Calculated properties

formula, symmetry, system, theory, remark, result
BaTa2S6, C2/m, -, PET-OMat-S (machine-learned potential), -, E_f -1.13 eV atom⁻¹
tin dibromide, P-3m1, -, LDA, -, c33 22.76 GPa; c44 8.52 GPa; Poisson's ratio νH in the Hill approximation 0.305
Ti2Co7, Fmmm, -, r²SCAN, doubtful, net magnetic moment μ 1.05 μ_B/atom
FeSCl, C2/m, -, rev-vdW-DF2, -, net magnetic moment μ 0.35 μ_B/atom
Lu6WO12, R-3, -, PBEsol, -, E_f -3.36 eV atom⁻¹
Sn3S2Se4, P3m1, -, MACE-MPA-0+D3(BJ) (machine-learned potential), -, Hill-averaged shear modulus GH 18.31 GPa; modulus of elasticity (Hill average) 45.89 GPa; total energy with respect to the P-3m1 configuration with 33% unlike-atom pairs -0.266 meV atom⁻¹; Poisson's ratio νH in the Hill approximation 0.253
RbCr5S8, C2/m, +1.5% biaxial strain in the (001) plane, GW (G0W0 from r²SCAN), -, calculated bandgap energy 1.79 eV
Ag2CdTiSSe3, Amm2, -, r²SCAN, -, calculated bandgap energy 0.47 eV
Sn2Ge2SSe3, I4/mmm, at 4 GPa, MS-PBEl, -, power reflection coefficient at 589 nm 66.18 %; index of refraction n for 589 nm light 4.889; extinction coefficient at 589 nm 4.812; index of refraction n for 193 nm light 0.995; extinction coefficient at 193 nm 1.653
Ti4CoNi3Si4, Pm, "-4.5% uniaxial deformation along [010], cell otherwise fixed", mBEEF, -, density of states N(E) averaged over approximately EF ± 0.4 eV 0.539 states/eV per atom
NbPt3, Pm-3m, "+1.5% uniaxial deformation along [001], cell otherwise fixed", PBEsol, -, density of states N(E) averaged over approximately EF ± 0.2 eV 1.366 states/eV per atom; average band velocity magnitude at EF 2.498 10⁵ m/s; energy relative to the unstrained structure 3.908 meV atom⁻¹; uniaxial stress (tension positive) 5.542 GPa
MnFe2Si3, Cmmm, -, PBEsol, -, E_f -0.39 eV atom⁻¹
KTaO3, Pm-3m, "+1% biaxial strain in the (110) plane, other dimensions held", r²SCAN-L, -, hole conductivity effective mass (directional harmonic mean) 1.584 m_e; energy relative to the unstrained structure 3.248 meV atom⁻¹; ⟨σ∥⟩ (tension positive) 4.634 GPa
TaNb2Ni2Al7, Cm, -, optB86b-vdW, doubtful: it includes the strain energy of another functional's geometry, E_f -0.28 eV atom⁻¹
C32H22CuN8O4S4, P1, at 2 GPa, LDA+U, -, net magnetic moment μ 0.01 μ_B/atom
CoPtTi2Si4, Pm, -, MACE-MPA-0 (machine-learned potential), doubtful: it relaxed to a cell whose proportions differ from the given one's by over 8%, compression modulus 125 GPa